Calculated properties

Sc2MnFeCoAl (P21/m, #11) (1:1 superlattice) was studied in rMS-RPBEl, where its density of states within about 0.4 eV of the Fermi level equals 0.865 states/eV per atom, its spin polarisation near the Fermi level equals -11.81 % and its largest spin moment on one atom equals 1.827 μB.
Sc4ZrTiO2 (P-6m2) (1 + 1 superlattice) was studied in MS2, where its density of states within about 0.4 eV of the Fermi level equals 0.852 states/eV per atom.
CaYSeS (P4mm) (2 + 2 superlattice) was studied in r2SCAN+SOC, where its density of states within about 0.4 eV of the Fermi level equals 0.288 states/eV per atom.
Within PBEsol, Sc2Co3Ir3B4 (P6/mmm, #191) (2:2 superlattice) is found to have a density of states within about 0.4 eV of the Fermi level of 0.518 states/eV per atom.
Within MS-PBEl, VZnAlGa (Pmm2, #25) (2:2 superlattice) is found to have a density of states within about 0.4 eV of the Fermi level of 0.546 states/eV per atom.
Ti4InPb (Amm2) (1 + 1 superlattice) was studied in TM, where its density of states within about 0.4 eV of the Fermi level equals 1.088 states/eV per atom.
IrGa2 (C2/m, #12) was studied in vdW-DF-C09, where its density of states within about 0.4 eV of the Fermi level equals 0.268 states/eV per atom.
Within PBEsol, CoSi (C2/m, #12) is found to have a density of states within about 0.4 eV of the Fermi level of 0.560 states/eV per atom.
TaNbNi3 (P21/m, #11) (2:2 superlattice) was studied in LDA, where its density of states within about 0.4 eV of the Fermi level equals 0.610 states/eV per atom.
Within WC, ZrTl3Cd3 (R-3m, #166) (1:1 superlattice) is found to have a density of states within about 0.4 eV of the Fermi level of 0.376 states/eV per atom.
Within rSCAN, MoPdCoNiGe2 (P4mm) (1 + 1 superlattice) (remark: doubtful: the average over energy may be far from the value at the Fermi level itself, and can even change the other way) is found to have a density of states within about 0.4 eV of the Fermi level of 0.792 states/eV per atom.
Within LDA, Nb2MoCu (P4/mmm, #123) is found to have a density of states within about 0.4 eV of the Fermi level of 0.776 states/eV per atom.
V4C2SnGe (P-6m2, #187) (1:1 superlattice) was studied in PBEsol, where its density of states within about 0.4 eV of the Fermi level equals 0.714 states/eV per atom, its shear modulus (Hill average) equals 100.6 GPa, its Young's modulus (Hill average) equals 255.4 GPa, its highest zone-centre vibration of the computed cell equals 694.2 cm⁻¹, its Poisson's ratio (Hill average) equals 0.270 and its longitudinal speed of sound in a polycrystal equals 6.719 km/s.
Cr2Rh (Fd-3m, #227) was studied in HSE06, where its density of states within about 0.4 eV of the Fermi level equals 0.504 states/eV per atom.
RuO2 (P42/mnm) was studied in r²SCAN, where its density of states within about 0.4 eV of the Fermi level equals 0.608 states/eV per atom, its shear modulus (Hill average) equals 104.0 GPa, its Young's modulus (Hill average) equals 278.1 GPa, its elastic constant C11 equals 322.5 GPa, its elastic constant C12 equals 270.7 GPa and its elastic constant C13 equals 208.7 GPa.
Within r2SCAN+SOC, BaSrAu2P2 (I-4m2, #119) (1:1 superlattice) is found to have a density of states within about 0.4 eV of the Fermi level of 0.216 states/eV per atom.